DFT results

[r²SCAN] CsBi4F13 (cesium bismuth fluoride) (I-4): net spin moment = 0.00 μB per atom
[r²SCAN] FeNiSb2 (iron nickel antimonide) (P-3m1): net spin moment = 0.00 μB per atom
[GGA-PBEsol] BaPd2P2 (barium palladium phosphide) (I4/mmm): net spin moment = 0.00 μB per atom
[r²SCAN] Li2PdAu intermetallic (Fm-3m): net spin moment = 0.00 μB per atom
[r2SCAN+rVV10] PdGe2Se4 (P2/m): net spin moment = 0.00 μB per atom
[r²SCAN] RbAlTiO4 (rubidium aluminum titanium oxide) (P21): net spin moment = 0.00 μB per atom
[r²SCAN] double perovskite Ba2YBiO6 (Fm-3m): net spin moment = 0.00 μB per atom
[GGA-PBEsol] MgHgIn intermetallic (P4mm): net spin moment = 0.00 μB per atom
[r²SCAN] Mg3CAs (Pm-3m) (remark: the magnetic order is undecided): net spin moment = 0.11 μB per atom
[r2SCAN+rVV10] Na4HgSb2 (R-3m): net spin moment = 0.00 μB per atom
[r²SCAN] Re3Pd intermetallic (P63/mmc): net spin moment = 0.00 μB per atom
[r²SCAN] LaZn2Al2 intermetallic (I4/mmm): net spin moment = 0.00 μB per atom